Crystal	Symmetry	System	Theory	Remark	Highest-frequency Γ mode without LO–TO splitting [cm⁻¹]
ordered Sr0.75Ca0.25Se2	P2, No. 3	+2.4% uniaxial strain parallel to [001]	GGA-PBEsol	without LO-TO splitting	231
YNiBi	P63/mmc	-	r²SCAN	without LO-TO splitting	211
SiGe7	P-4m2	-2% uniaxial strain along [110]	PET-OMAD-S (machine-learned potential)	without LO-TO splitting	385
InGa2B2As5	R3m	at 6 GPa	r²SCAN	without LO-TO splitting	656
NiSn2	R-3m, No. 166	constrained to the AuSn2 lattice	r²SCAN	without LO-TO splitting	90
ordered Cd0.4Hg0.4Zn0.2Se	Cm, No. 8	-1.5% (001) biaxial strain	GGA-PBEsol	without LO-TO splitting	212
LuScSe2	R-3m, No. 166	-	PET-MAD-S 1.6 (machine-learned potential)	without LO-TO splitting	226
Sc2MnNi2Sn	P-3m1, No. 164	-	GGA-PBEsol	without LO-TO splitting	266
Ga4AlAsBi4	R3m, No. 160	-	r²SCAN	without LO-TO splitting	295
LaRu2Si2N	I4/mmm, No. 139	-1.5% uniaxial strain parallel to [110]	PET-OMat-S (machine-learned potential)	without LO-TO splitting	951
FeN4	P-1, No. 2	-2% (001) biaxial strain	PET-OMat-S (machine-learned potential)	without LO-TO splitting	1179
PbMg4Te3Se2	C2/m, No. 12	-	r²SCAN	without LO-TO splitting	244